Computed values

r2SCAN run on ordered Mg0.5Cd0.5SnP2 (I-4, tetragonal), (100) surface finished: surface energy = 0.77 J/m2
r2SCAN run on Sr6YAl(BO3)6 (R-3, rhombohedral), (14-50) surface finished: surface energy = 1.16 J/m2
r2SCAN run on Y4PtAl (F-43m), (311) surface finished: surface energy = 1.20 J/m2
r2SCAN+rVV10 run on Hg3BeTe4 (P-43m, cubic), (310) surface (remark: perhaps lowered by a distortion) finished: surface energy = 0.33 J/m2
r2SCAN run on V4AlGeC2 (P-6m2), (0001) surface finished: surface energy = 2.35 J/m2
r2SCAN+rVV10 run on InSbTe3 (P21/m), (001) surface finished: surface energy = 0.15 J/m2
r2SCAN+rVV10 run on La4Ti3O12 (R-3, rhombohedral), (11-26) surface finished: surface energy = 1.40 J/m2
r2SCAN+rVV10 run on RbLuCdTe3 (Cmcm, orthorhombic), (130) surface finished: surface energy = 0.41 J/m2
r2SCAN run on YMgCd (P-62m, hexagonal), (0001) surface finished: surface energy = 1.10 J/m2
r2SCAN run on Pd4Cu3 (C2/m, monoclinic), (110) surface finished: surface energy = 1.58 J/m2
r2SCAN run on KC2O2N5 (P-1, triclinic), (110) surface finished: surface energy = 0.20 J/m2
r2SCAN run on CaPrSi3 (Cmcm, orthorhombic), (101) surface finished: surface energy = 0.78 J/m2
r2SCAN run on infinite-layer SrFeO2 (P4/mmm), (112) surface finished: surface energy = 0.89 J/m2
r2SCAN+rVV10 run on KInSe2 (I-42d, tetragonal), (103) surface finished: surface energy = 0.49 J/m2
r2SCAN run on Al2SiTe (I-42d, tetragonal), (100) surface finished: surface energy = 0.80 J/m2
r2SCAN run on Ag2MgGeS4 (Pc), (010) surface finished: surface energy = 0.36 J/m2